Computed values

Q: What does r²SCAN ΔSCF on r²SCAN+rVV10 geometries give for a B atom (bonded to 3 C, and to N of the surface) of intact adsorbed BMe3 on clean TiN(100) surface (θ = 0.86 nm⁻²) (remark: its lab check passed, but had no case like this; the hole is probably overscreened in this small cell)?
A: The core-level B 1s binding energy (from the Fermi level, calibrated to one measured line) is 190.12 eV.

Q: What does r²SCAN ΔSCF on r²SCAN+rVV10 geometries give for a B atom (bonded to 3 Cl, and to O of the surface) of intact adsorbed BCl3 on AlN(10-10) with one OH adsorbed at each top-layer Al site and one H at each top-layer N site (θ = 1.08 nm⁻²) (remark: its lab check passed, but had no case like this; the surface is metastable, as it has a lower form; a bond of the surface opens)?
A: The core-level B 1s binding energy (from the vacuum level of the adsorbate-free surface, calibrated to one measured line) is 197.05 eV.

Task: estimate the r²SCAN ΔSCF on HSE06 geometries result for an added B atom (bonded to 1 O at 1.36 Å and 2 Si at 2.08 Å; 0.9 Å into the Si from the interface) at a Si dangling bond (backed by two Si and one O) with B in place of the Si (charge 0; 0.9 Å into the Si from the interface) in a stack of HfO₂/Si(001) interface (remark: atoms' shifts narrowly missed their lab check; one small model of the interface).
Answer: core-level B 1s binding energy (from the valence band maximum of Si, calibrated to one measured line) 189.84 eV

Task: estimate the RPBE ΔSCF on r²SCAN+rVV10 geometries result for a B atom (in B2H5; bonded to 4 H and B) of the adsorbed product of the step B2H6 → H* + B2H5* (B2H6 dissociates at its B-H bond) on adsorbate-free Al(111) (θ = 0.91 nm⁻²) (remark: its lab check passed, but had no case like this; the product may have lower forms).
Answer: core-level B 1s binding energy (from the Fermi level, calibrated to one measured line) 189.78 eV

Task: estimate the PBEsol ΔSCF on r²SCAN+rVV10 geometries result for a B atom (bonded to 3 H, and to 3 Mo of the surface) of intact adsorbed BH3 on adsorbate-free Mo(110) (θ = 0.89 nm⁻²) (remark: its lab check passed, but had no case like this).
Answer: core-level B 1s binding energy (from the Fermi level, calibrated to one measured line) 188.63 eV

Task: estimate the PBEsol ΔSCF on r²SCAN+rVV10 geometries result for a B atom (in B2H5; bonded to 3 H and B, and to 2 Pd of the surface; one of 2 alike) of reacted B2H6 (split into B2H5 (on Pd) and H (on Pd)) on bare Pd(111) (coverage 0.95 per nm²) (remark: its lab check passed, but had no case like this; other products may be lower).
Answer: core-level B 1s binding energy (from the Fermi level, calibrated to one measured line) 188.98 eV